* Si: silicon with 3 Ag and 1 H added, structure c43539: PBEsol E − E_initial 0.69 eV